DFT results

Compound, Space group, Case, Theory, Remark, Result
LiHS, No. 26, -, GLLB-SC, -, electron effective mass m* 0.54 m_0
Hg3TeSe2, No. 36, -, SCAN, -, computed energy band gap 0.00 eV
CaMgPH, P63mc, -, RPA@r2SCAN, -, ΔHf -0.91 eV/atom
C13H10N4Te5, C2, "+1.5% biaxial strain in the (010) plane, other dimensions held", RS-DDH, -, computed energy band gap 2.56 eV
Ca2ZnS3, P-3m1, -, LDA+U, -, hole effective mass mh* harmonically averaged over directions 0.510 m_0
C12H12S4, No. 14, at a pressure of 8 GPa, r2SCAN+D3(BJ), -, a 5.728 Å; length of lattice vector b 12.47 Å; length of lattice vector c 12.39 Å; crystallographic density Dx 2.135 g/cm^3; ⟨dNN⟩ 1.232 Å; minimum first-shell distance around H 1.083 Å
LaMnRuP2, No. 119, -, vdW-DF3-opt1, -, DOS within ~0.4 eV of EF 0.705 states/eV per atom
BaCaAg2As2, No. 164, -, DFT-HSE06, -, "computed direct gap Eg,dir 0.530 eV"
Mg2HfGeO6, R3, +3.6% uniaxial strain along [0001], DFT-HSE06, -, a 5.093 Å; length of lattice vector c 14.32 Å; crystallographic density Dx 6.130 g/cm^3; ⟨dNN⟩ 1.959 Å; minimum first-shell distance around O 1.865 Å; first-shell O bond distance (max.) 2.235 Å
ScCuOSe, R-3m, -, SevenNet-0 (machine-learned potential), -, lowest ω_opt(Γ) (< 0 if imaginary) 82.74 cm-1
wolframite-type GaTaO4, No. 13, -, DFT-PBEsol, doubtful, hole effective mass mh* harmonically averaged over directions 2.073 m_0
TlNiF3, No. 221, with the lattice vectors of TlPdF3, DFT-HSE06, -, νH 0.267; vL (polycrystal) 3.335 km/s; isotropic aggregate VS 1.881 km/s; Debye temperature derived from elastic moduli 247.9 K